DFT results

DFT (r2SCAN) run on Na2MgIrO4 (P2/m), N substituting for O (6-fold site), 6.25% N finished: electronic density of states near the Fermi level (within about 0.4 eV) = 0.280 states/eV per atom, near-E_F spin polarization = -49.14 %, total spin moment m_s of the cell = 4.934 Bohr magnetons, largest atomic spin magnetic moment = 0.717 Bohr magnetons
AM05 run on CuLa2Si2 (#12), Ga-for-Si substitution (Ga_Si) (3-fold site), 1/12 substitution finished: electronic density of states near the Fermi level (within about 0.4 eV) = 0.674 states/eV per atom
DFT-PBEsol run on PdPtTi2 (#65), Cd-for-Pd substitution (Cd_Pd), 1/8 substitution finished: electronic density of states near the Fermi level (within about 0.4 eV) = 1.061 states/eV per atom
GAM run on CoIrTa (#194) finished: electronic density of states near the Fermi level (within about 0.4 eV) = 0.709 states/eV per atom, Hill shear modulus = 143.9 GPa, Young's modulus (Voigt–Reuss–Hill average) = 365.7 GPa, elastic modulus C11 = 491.0 GPa, elastic modulus C12 = 204.2 GPa, elastic modulus C13 = 109.3 GPa
MS-PBEl run on InIrSc2O8 (#65), neutral In-on-Sc antisite (In_Sc), 24 atoms per supercell finished: electronic density of states near the Fermi level (within about 0.4 eV) = 0.434 states/eV per atom
r2SCAN+SOC run on TiNbZn4 (F-43m), neutral B interstitial, 24-atom cell finished: electronic density of states near the Fermi level (within about 0.4 eV) = 0.699 states/eV per atom
DFT-PBEsol run on GaZnCuY3Mg3 (#143), neutral interstitial C (C_i), 27 atoms per supercell finished: electronic density of states near the Fermi level (within about 0.4 eV) = 0.732 states/eV per atom
r2SCAN+rVV10 run on CuNiBa6 (#163) finished: electronic density of states near the Fermi level (within about 0.4 eV) = 0.928 states/eV per atom